When SrCaSn4 (P2/m) is calculated with WC, the bulk modulus is 39 GPa. When Mn7Ru (Im-3m) is calculated with HSE06 (remark: doubtful), the bulk modulus is 63 GPa. We ran MACE-MPA-0 (machine-learned potential) on Al<sub>2</sub>S<sub>3</sub>Se<sub>3</sub>Zr<sub>2</sub> (No. 6) and found that its bulk modulus is 50 GPa. We ran HSE03 on Pt5Au (P4/mmm) and found that its bulk modulus is 241 GPa. We ran PBEsol on CsKO<sub>4</sub>Os (No. 82) (on the lattice of CsRbOsO4) and found that its bulk modulus is 13 GPa. When BiAlCl6 (R-3) is calculated with SevenNet-0 (machine-learned potential), the bulk modulus is 20 GPa. We ran PBEsol on strontium molybdate (SrMoO<sub>4</sub>) (No. 141) and found that its bulk modulus is 66 GPa. Experimentally, SrMoO4 (I41/a) has a bulk modulus of 69.86 GPa (298 K, adiabatic, Hill average from single-crystal elastic constants, ultrasonic pulse). When CuFSeSr (No. 129) is calculated with LDA, the bulk modulus is 78 GPa.